crystal, symmetry, case, method, remark, result
CaPbSn2Te4, P2/m, -, rev-vdW-DF2, -, average volume per atom 34 Å^3/atom
AlAs4BGa2, P3m1, -, PET-OMat-S (machine-learned potential), -, lowest zone-center optical phonon frequency (negative if imaginary) 49.95 cm-1; average κ_L at 300 K 13.46 W m-1 K-1; basal-plane (⊥ c) lattice thermal conductivity at T = 300 K 14.64 W m-1 K-1; c-axis phonon thermal conductivity κ_ph at T = 300 K 11.10 W m-1 K-1; direction-averaged lattice contribution to the thermal conductivity at 300 K with every element isotopically pure 13.60 W m-1 K-1
Hf3TiCN3, Pm-3m, on the lattice of Hf3ZrCN3, r2SCAN meta-GGA, -, average nearest-neighbor distance ⟨d_NN⟩ 2.285 angstrom; mean Ti-site bond distance (CN = 6) 2.285 angstrom
CdScZnZr, P4mm, -, MACE-MPA-0 (machine-learned potential), -, polycrystalline shear modulus in the Voigt-Reuss-Hill approximation 30.81 GPa; Hill Young's modulus E_H 81.01 GPa; second-order elastic constant C11 93.01 GPa; second-order elastic constant C12 56.03 GPa; second-order elastic constant C13 69.03 GPa; second-order elastic constant C33 81.07 GPa
SeTe5Ti3, P31m, -, MVS, -, density of states within about 0.4 eV of the Fermi energy 0.424 states/eV per atom
ordered Pd2In0.5Ga0.5Al2, C2/m, -3% uniaxial strain along [001], r2SCAN meta-GGA, -, maximum first-shell bond length around gallium 2.605 angstrom; mean ε_trans 0.947 %
Al2RuTi, F-43m, at 8 GPa, B1WC, -, lowest zone-center optical phonon frequency (negative if imaginary) 220.8 cm-1
HfS6Ti2, R-3, on the lattice of HfZr2S6, HSE06+D3, -, calculated direct band gap 1.655 eV
LaNi2Si, R-3m, -, HISS, -, lowest zone-center optical phonon frequency (negative if imaginary) 85.91 cm-1
Al2AsGa2N3, P3m1, +1% biaxial strain in the (0001) plane, HSE06 hybrid DFT, -, density of states within about 0.2 eV of the Fermi energy 0.053 states/eV per atom; strain energy per atom 2.463 meV per atom; mean in-plane stress (negative in compression) 2.927 GPa
Lu2O6W, I-42m, -, B1WC, -, calculated direct band gap 5.720 eV
Ag2HgSiTe4, I-42m, -, PBE0, -, calculated band gap 1.2 eV
Mg3CdCu2, P4/mmm, -, PET-OMAD-S (machine-learned potential), -, compression modulus 61 GPa
In4Sc3Ti, I4/mmm, on the lattice of LuSc3In4, DFT (PBEsol), -, lowest zone-center optical phonon frequency (negative if imaginary) 47.14 cm-1
Al2As6Ga3In, Pmm2, -, PET-OMAD-S (machine-learned potential), without LO-TO splitting, highest optical phonon frequency at Γ 357 cm-1
LiPdSnY, F-43m, -, DFT (PBEsol), -, lowest zone-center optical phonon frequency (negative if imaginary) 131.8 cm-1; birefringence Δn (n_e − n_o) 0.000